Calculated properties

H-transfer step from adsorbed OOH to the Pt(111) surface, OOH* → O2* + H*
functional: harmonic transition-state theory on optB88-vdW//rev-vdW-DF2
remark: the same calculation in rev-vdW-DF2 missed its lab check on barriers
log10(kf/s⁻¹) at 200 °C: 8.0
log10(kf/s⁻¹) at 300 °C: 8.7
log10(kf/s⁻¹) at 400 °C: 9.3
log10 of the reverse rate coefficient in s⁻¹ per surface site at 300 °C, for unit coverages of the reacting species: 8.7

AlN, Ge_Al-Ti_Al pair, charge -1, spin 1/2, about Cs symmetry, nucleus: Al with 4 N at 1.80 to 1.91 Å, 3.05 Å from the atom with the most spin, mean of 2 alike
functional: HSE
remark: the isotropic part lacks core polarization
²⁷Al isotropic hyperfine coupling constant: -1.64 MHz
²⁷Al dipolar hyperfine coupling b (A∥ = a_iso + 2b): 0.57 MHz

reaction SiH2Cl2* → SiH2Cl* + Cl* on Si-terminated MnP-type RhSi(011) (axes b < a < c) precovered with 4.4 CH2CHCH2 per nm², 1.58 nm² cell
functional: optB88-vdW//rev-vdW-DF2
remark: the same calculation in rev-vdW-DF2 missed its lab check on clean surfaces' barriers; the layer rearranges into a higher form than its reference, and a lower one may exist; the barrier may be too high, as the path starts above the reactants' lowest state
ETS − E(separately adsorbed products): 2.54 eV

the reaction Ta(Cp)* → Ta* + (Cp)* on Si-terminated TaSi2(10-12) precovered with 15.7 Si per nm², 1.53 nm² cell
functional: optB88-vdW//rev-vdW-DF2
remark: the same calculation in rev-vdW-DF2 missed its lab check on clean surfaces' barriers; the layer has a lower arrangement that the search missed; the layer is metastable; DFT didn't follow the whole path; the clean surface's value is doubtful
ΔEa,app (covered − clean), with gas-phase reference states: 0.91 eV

zinc-blende GaP (F-43m), As on Ga's site, charge -1, spin 1/2, about C3v symmetry, nucleus: Ga with 4 P at 2.35 to 2.37 Å, 3.14 Å from the atom with the most spin, mean of 3 alike
functional: r2SCAN on HSE06 geometries
integrated spin magnetization in the atom's Voronoi volume: 0.008 electrons

elementary step Rh(CH2CHCH2)3* + O* → Rh(CH2CHCH2)2* + CH2CH(CH2)O* on Rh(100)
functional: harmonic transition-state theory on rev-vdW-DF2
remark: this method missed its lab check on barriers; a bond is so stretched that an adsorbate may be little more than its pieces; the barrier may be far too high, as the path may not begin at the reactant's lowest pose; the path may not begin at the reactant's pose; DFT didn't follow the whole path
log10 of the site-normalized forward rate constant in s⁻¹ at unit coverages, 200 °C: 0.4
log10 of the site-normalized forward rate constant in s⁻¹ at unit coverages, 300 °C: 2.4
log10 of the site-normalized forward rate constant in s⁻¹ at unit coverages, 400 °C: 3.9

ordered In0.75Al0.25As (P-43m), Pd_In defect, an ordered alloy
functional: HSE
300 K emission peak width (FWHM) for capture of a CBM electron by the 0 charge state: 0.22 eV

cubic Sc2O3, F_O-N_O pair, charge 0, atom: N with 4 Sc at 2.03 to 2.10 Å, part of the defect
functional: HSE06 ΔSCF on r2SCAN geometries
remark: such values missed their lab check
N 1s core-level binding energy shift relative to substitutional N on the O site in charge state -1: 0.38 eV

O-vacancy defect near the HfO2(100) (orthorhombic)/Al2O3 (amorphous) interface, 0.7 Å into the amorphous Al2O3 from interface 1, total charge +1, reaction: H in the O vacancy → the vacancy + H on a nearby anion
functional: r²SCAN
remark: one path at one site in one model; an end point may not be fully relaxed; not checked against measurements
activation barrier in the forward direction: 3.67 eV

gas-phase protolysis RuCp2 + CH3SH → Ru(CH3S)Cp + CpH
functional: ωB97M-V//ωB97X-D3(BJ)
remark: this method missed its lab check on transition metals' reaction enthalpies
ΔH_rxn at 298 K: 214.7 kJ mol⁻¹
free enthalpy of reaction ΔrG at 100 °C and 1 bar: 201.3 kJ mol⁻¹
free enthalpy of reaction ΔrG at 200 °C and 1 bar: 198.0 kJ mol⁻¹
free enthalpy of reaction ΔrG at 300 °C and 1 bar: 194.9 kJ mol⁻¹
free enthalpy of reaction ΔrG at 400 °C and 1 bar: 191.9 kJ mol⁻¹

Ti3SiC2 (P6_3/mmc), Be_Ti defect, the lowest of the inequivalent sites
functional: PBEsol on r2SCAN geometries
remark: not checked against measurements
defect formation energy of dissolved Be, chemical potentials fixed by bulk Be and bulk Ti: 3.04 eV

amorphous In-Ga-O with In:Ga = 1:2, In atom (bonded to 6 O; 3.97 Å from the defect) at an O vacancy holding two H (charge +2; as one H on metal and a hydroxyl; the missing O was bonded to 3 Ga; nearest metals Ga at 1.8 Å, Ga at 2.3 Å, Ga at 2.7 Å, Ga at 3.0 Å and Ga at 3.0 Å)
functional: HSE06 on r2SCAN geometries
remark: such values missed their lab check, which had only other elements; a learned potential made the glass
¹¹⁵In quadrupolar coupling constant C_Q: 160 MHz

interstitial Si near the interface of HfO2/SiO2 on Si(001), 2.6 Å into the amorphous SiO2 from interface 1, the upper (001) face of Si against SiO2, bonded to 2 O at charge +2, bonded to 1 O + 2 Si at charge -2
functional: HSE
remark: one site in one model
total spin moment in charge state +1: 1 Bohr magnetons
d(Si–O), shortest bond of the Si atom, q = +1: 1.715 Å
q_IAO(Si), charge state +1: 0.64 e
largest atomic Hirshfeld spin population, on Si, charge state +1: 0.51 Bohr magnetons

gaseous Rh(SiH3)(CO), name: carbonyl(silyl)rhodium
functional: G0W0@ωB97X-D3(BJ)//ωB97X-D3(BJ)
remark: not checked against measurements
binding energy of occupied level 1, counted from the highest, with levels of like energy grouped: 8.0 eV
binding energy of occupied level 2, counted from the highest, with levels of like energy grouped: 8.7 eV
binding energy of occupied level 3, counted from the highest, with levels of like energy grouped: 9.3 eV
binding energy of occupied level 4, counted from the highest, with levels of like energy grouped: 9.6 eV
binding energy of occupied level 5, counted from the highest, with levels of like energy grouped: 10.5 eV
binding energy of occupied level 6, counted from the highest, with levels of like energy grouped: 12.3 eV

GaN, Fe_Ga-Li_Ga pair, charge -1, spin 3, about Cs symmetry, nucleus: Ga with 4 N at 1.92 to 1.95 Å, 5.23 Å from the atom with the most spin
functional: r2SCAN on HSE06 geometries
remark: a state with opposed spins is lower; not HSE06's ground state; the isotropic part lacks core polarization; in a test radical the isotropic part was over 25% off the all-electron value
⁶⁹Ga isotropic hyperfine coupling: -16.4 MHz
anisotropic part (A∥ − a_iso)/2 of the ⁶⁹Ga hyperfine interaction: 0.42 MHz

wurtzite polymorph of GaN with P substituting for 4.17 of every 100 anions, stress-free, Ga48P2N46 cell, uniform polarization reversal through the layered hexagonal structure
functional: DFT-LDA
remark: the same calculation in r2SCAN+rVV10 missed its lab check; real films switch at far lower fields
intrinsic coercive field from the maximum slope of the switching path, forward: 39.9 MV/cm
ideal coercive field from the steepest point of the switching energy profile, backward: 39.8 MV/cm

restructured fluorinated hexagonal-La2O3(0001) slab with F, after exchanging 5.0 O per nm² for 2 F each, 1.20 nm² cell
functional: r2SCAN+rVV10
change in vacuum level on surface modification, aligned to the potential in the slab interior: 0.63 eV

HfSiO4 (I4_1/amd), La_Hf-P_Si pair, charge +1, spin 1/2, about C2v symmetry, nucleus: Si with 4 O at 1.61 to 1.62 Å, 4.18 Å from the atom with the most spin, mean of 2 alike
functional: DD-PBE0 on HSE06 geometries
remark: the isotropic part lacks core polarization
isotropic part of the ²⁹Si hyperfine tensor: 8.66 MHz
²⁹Si dipolar hyperfine coupling T (A∥ = a_iso + 2T): -0.48 MHz

CH3CNCH adsorbed on CoSi2(110) exposing both Co and Si atoms
functional: RPBE//rev-vdW-DF2
remark: the same calculation in rev-vdW-DF2 missed its lab check
reaction energy to form it from the gases CH4, NH3 and H2: 4.48 eV

MgO, Os_Mg defect, charge -1, spin 1/2, about D4h symmetry, nucleus: Mg with 6 O at 2.08 to 2.13 Å, 2.94 Å from the atom with the most spin, mean of 4 alike
functional: HSE
remark: the isotropic part lacks core polarization
smallest-magnitude principal value of the ²⁵Mg hyperfine tensor: -0.14 MHz
principal value of A(²⁵Mg) with the second-largest magnitude: -0.18 MHz
largest-magnitude principal value of the ²⁵Mg hyperfine tensor: -0.56 MHz

monoclinic ZrO2 (P2_1/c), Sc_Zr-V_O pair, charge 0, spin 1/2, on the O site with 3 Zr at a mean 2.09 Å, about C1 symmetry, nucleus: Zr with 6 O at 2.04 to 2.26 Å, 3.45 Å from the atom with the most spin
functional: r2SCAN on HSE06 geometries
remark: not checked against measurements
quadrupole interaction constant eQV_zz/h for zirconium-91: -43.7 MHz

the reaction CH2CHCO* + O* → CHCHCO* + OH* on Ni(111)
functional: harmonic transition-state theory on rev-vdW-DF2
remark: this method missed its lab check on barriers
log10 of the site-normalized forward rate constant in s⁻¹ at unit coverages, 200 °C: 1.7
log10 of the site-normalized forward rate constant in s⁻¹ at unit coverages, 300 °C: 3.7
log10 of the site-normalized forward rate constant in s⁻¹ at unit coverages, 400 °C: 5.2
log10 of the reverse rate coefficient in s⁻¹ per surface site at 300 °C, for unit coverages of the reacting species: 3.8

Ru(0001), with a full layer of H in fcc hollows, C atom (in a molecule with no bond to the surface; bonded to 3 H and Si; one of 3 alike) of intact adsorbed SiMe3(NEt2), coverage 0.99 per nm²
functional: r2SCAN ΔSCF on r2SCAN+rVV10 geometries
remark: not checked against measurements; at best metastable, as a reacted form is lower
initial-state part of the C 1s shift (relative to C bonded to 3 H and Si in gaseous SiMe3(NEt2), after adding the adsorbate-free surface's work function): 0.44 eV

CH3OH* dissociating to CH3* + OH* on Al/Cu-terminated η2 CuAl(001) in the b < c < a axis convention
functional: optB88-vdW//rev-vdW-DF2
remark: the same calculation in rev-vdW-DF2 missed its lab check
energy barrier for the surface reaction from the adsorbed initial state: 1.13 eV
ETS relative to the gas-phase reactant: 0.10 eV